DFT results

crystal	space group	case	theory	remark	ionization energy [eV]
Cu2HgSiS3Se	Cm	(010) surface, 7.8 Å film	r²SCAN	-	5.86
lithium antimonate (LiSbO₃)	R3̄c, #167	(112̄0) facet, slab thickness = 10.4 Å	HISS	-	9.38
LaCu₂InO₄	P3̄m1, #164	(112̄0) facet, slab thickness = 7.2 Å	HSE12s+SOC	-	4.93
MgBeSn2As4	I-4	(100) surface, 5.8 Å film	r2SCAN+D3(BJ)	-	4.86
InAlTe3	P21/c	(010) surface, 12.2 Å film	PBEsol	-	5.42
In3NP2	Cmc21	(110) surface, 3.8 Å film	HISS	-	6.36
FeAsTe	P21/c	(010) surface, 12.1 Å film	v2-sregTM	-	5.18
AlBiS₂	R3̄m, #166	(112̄0) facet, slab thickness = 5.2 Å	r2SCAN+SOC	-	5.05
CaPb₂O₂Cl₂	C2/m, #12	2D sheet, thickness 1 layer	rVV10	-	6.20
MgCdSSe	Cm	(010) surface, 4.2 Å film	r²SCAN	-	6.51
indium monotelluride (InTe)	R3̄m, #166	2D sheet, thickness 1 layer	optB86b-vdW	-	5.52
Ca3Al2O6	I4/mmm	(101) surface, 7.2 Å film	WC	-	5.01
Na3TaS4	I-42m	(100) surface, 6.2 Å film	PBEsol	-	5.41
SrAs₂O₆	P6₃/mcm, #193	(101̄1) facet, slab thickness = 5.9 Å	PBEsol	-	7.10
Ti₂RhNiSb₂	R3m, #160	(112̄0) facet, slab thickness = 4.2 Å	PBEsol	-	4.24
HfZrS₃Se	C2/m, #12	2D sheet, thickness 1 layer	r2SCAN+rVV10	-	6.41
lead hexafluorozirconate (PbZrF₆)	-	(110)-oriented film, around 9 Å in thickness	r²SCAN	-	8.81
Ba₄SbTe₂Br	I4/mmm, #139	(100) facet, slab thickness = 3.4 Å	HSE06	-	3.40
InGaAl3Sb5	Cm	(010) surface, 8.8 Å film	BEEF-vdW	-	4.98
MgCd₂Zn₂Se₅	R3m, #160	(112̄0) facet, slab thickness = 8.3 Å	BLYP	-	5.62
CsSnFBr₂	P2₁/m, #11	(010) facet, slab thickness = 13.1 Å	r²SCAN	doubtful: the cells may differ in a second way, such as a distortion that only some of them made, so their differences needn't come from the stated change	5.56
Al₃AsSb₂	I4̄m2, #119	(100) facet, slab thickness = 4.3 Å	PBEsol	-	5.14
In₂Ga₂AlN₅	C2, #5	(100) facet, slab thickness = 11.1 Å	HSE06	-	4.61
MgSnZn₂O₄	Cm, #8	(010) facet, slab thickness = 5.0 Å	SG4	-	4.57
K₂NaNbSe₄	I4̄2m, #121	(100) facet, slab thickness = 15.9 Å	TPSS	doubtful: the cells may differ in a second way, such as a distortion that only some of them made, so their differences needn't come from the stated change	5.69
CuSnSbSe3	P21/m	(110) surface, 10.7 Å film	HSE06	-	5.16
FeTeO₃F	P2₁/c, #14	(001) facet, slab thickness = 12.3 Å	r2SCAN+rVV10	not the ground state	5.92
InNbO4	P2/c	(010) surface, 11.6 Å film	HSE06	-	8.02
CaP₄	P2₁/c, #14	(010) facet, slab thickness = 10.3 Å	r2SCAN+D3(BJ)-ATM	-	4.65
Ga₂SiSe	I4̄2d, #122	(110) facet, slab thickness = 10.0 Å	HISS	-	5.62
ordered Cd₀.₂₅Zn₀.₇₅S	Cm, #8	(010) facet, slab thickness = 3.9 Å	HSE06	-	6.97
MgZrN2	Pnma	(100) surface, 9.6 Å film	HSE06	-	4.75